DFT results

compound; case; method; remark; initial-state In 1s core-level binding energy shift relative to the In average in the defect-free film [eV]; initial-state In 1s core-level binding energy shift relative to the same atom in the defect-free structure [eV]
amorphous InGaZnO4 (cooled at 3 K/ps); "In atom (neighbours O at 2.00, 2.06 and 2.23 Å; H at 1.83 Å; nearest metal Zn at 3.24 Å; 1.83 Å from the defect) at an O vacancy holding one H (charge +1; as H on metal; the missing O was bonded to 2 In and 1 Zn; nearest metals Zn at 2.1 Å, In at 2.1 Å, In at 2.1 Å, Ga at 3.0 Å and Zn at 3.5 Å)"; r2SCAN; "not checked against measurements; a learned potential made the glass; without the cell's charged background, about 0.2 eV higher per unit of positive charge; with the core hole its sign may differ"; 0.66; 0.72